Simulation summary

Compound, Theory, Remark, Result
TiN(001) on LiF(001) (rock salt structure), r2SCAN+rVV10, this method failed a lab check: a work of adhesion's change between two substrates, reversible work per unit area to separate the interface into two free surfaces 0.44 J/m^2; interfacial work of adhesion (bounded above by 2γ of the metal) 0.44 J/m^2; Young's contact angle 139 °
ZrS₂(0001) deposited on SrGeTeO₆(0001), r2SCAN+rVV10 with HSE06 band edges, -, valence band offset (ZrS₂ relative to SrGeTeO₆) -0.56 eV; conduction band offset (ZrS₂ relative to SrGeTeO₆) -4.14 eV
Pd(100) deposited on SrGd₂O₄(001), r2SCAN+rVV10, this method failed a lab check: work of separation, work per unit area to separate the interface into two free surfaces 1.56 J/m^2
W(Rh) alloy at 500 K, r2SCAN meta-GGA, -, ΔG_seg at grain boundaries -1.695 eV; segregation energy at the most favorable site -2.209 eV; volume change per solute atom -1.604 Å3
interface of Al₀.₁₂₅Ga₀.₈₇₅N with AlN (substrate: AlN(0001)), HSE06 + spin-orbit coupling, this method failed a lab check: barrier for holes, valence band offset (Al₀.₁₂₅Ga₀.₈₇₅N relative to AlN) 0.778 eV
W(110) on a LaScO₃(001) substrate, r2SCAN+rVV10, this method failed a lab check: a work of adhesion's change between two substrates, reversible work per unit area to separate the interface into two free surfaces 2.01 J/m^2; interfacial work of adhesion (bounded above by 2γ of the metal) 2.01 J/m^2; Young's contact angle 119 °
V₃Sn(110) deposited on InGaP₂(100) [zincblende (110)], r2SCAN+rVV10, this method failed a lab check: work of separation, work per unit area to separate the interface into two free surfaces 4.02 J/m^2
PdCoO₂(0001) deposited on CdAs₂(110), r2SCAN+rVV10, -, shortest film–substrate distance 2.32 angstrom; interface dipole 0.89 eV
P63/mmc Mg(0001) on F-43m BAs(110), r2SCAN+rVV10 with HSE06 band edges, this method failed a lab check: a barrier's change between two metals on one substrate, φBn 1.27 eV; φBp 0.49 eV
Ti₂AlC(0001) deposited on CdZnTe₂(100) [zincblende (110)], r2SCAN+rVV10, this method failed a lab check: work of separation, work per unit area to separate the interface into two free surfaces 2.31 J/m^2
Sn on amorphous Al2O3, r2SCAN with HSE06 band edges, a learned potential made the glass; doubtful, φBp 4.128 eV
La₂Sn₅–Si(111) interface, r2SCAN with HSE06 band edges, this method failed its lab check, φBn 0.54 eV; φBp 0.58 eV